InCrWO6 in P-31c | r2SCAN+U | mean local plus induced spin moment per Cr atom 3 Bohr magnetons
TiCrAg in P4/nmm | r2SCAN (remark: With all its spins parallel, the crystal lies 211 meV per spin above this order in r2SCAN, which is far less than in the model. So its spins don't follow the model, and none of these values can be relied on) | mean local plus induced spin moment per Cr atom 1.4 Bohr magnetons
C3H4EuN4O3 in P21/c | r2SCAN+U | mean local plus induced spin moment per Eu atom 7 Bohr magnetons
LuCr4Al8 in I4/mmm | r2SCAN | mean local plus induced spin moment per Cr atom 2.92 Bohr magnetons
SrRhOsO6 in P312 | r2SCAN | mean local plus induced spin moment per Os atom 1 Bohr magnetons
β-RbMnCl3·2H2O | r2SCAN+U | mean local plus induced spin moment per Mn atom 5 Bohr magnetons
Ag2Mn2GeS6 in C2/m | r2SCAN | mean local plus induced spin moment per Mn atom 3.92 Bohr magnetons
FrRhF6 in R-3 | r2SCAN | mean local plus induced spin moment per Rh atom 2 Bohr magnetons
Ba2InRuO6 in Fm-3m | r2SCAN | mean local plus induced spin moment per Ru atom 2.93 Bohr magnetons
La4Ag3Sn in I4/mmm | r2SCAN | mean local plus induced spin moment per La atom 0.18 Bohr magnetons
LiAgMnCl4 in Imma | r2SCAN+U | mean local plus induced spin moment per Mn atom 5 Bohr magnetons
Fr2MnS2 in Ibam | r2SCAN | mean local plus induced spin moment per Mn atom 4.86 Bohr magnetons